Simulation summary

Task: estimate the r2SCAN ΔSCF on r2SCAN+rVV10 geometries result for a C atom (bonded to H, 2 C and Mg; one of 7 alike) of intact adsorbed MgCp2 on SiO2(101) (α-cristobalite, single SiOH: 4.9 nm⁻²) (surface coverage 0.61 nm⁻²) (remark: its lab check passed, but had no case like this; partly dissociated, with a bond stretched by over 18%).
Answer: C 1s binding energy (referenced to the vacuum level of the adsorbate-free surface, calibrated to one measured line) 289.49 eV

Q: What does r2SCAN ΔSCF on r2SCAN+rVV10 geometries give for a C atom (bonded to H, 2 C and Zr; one of 5 alike) of intact adsorbed ZrCp(NMe2)3 on Ru(0001)-p(2×2)-O (θ = 1/4, hcp sites) (surface coverage 0.99 nm⁻²) (remark: its lab check passed, but had no case like this)?
A: The binding energy Eb of the carbon 1s level with respect to the Fermi energy after calibration to one experimental line is 284.61 eV.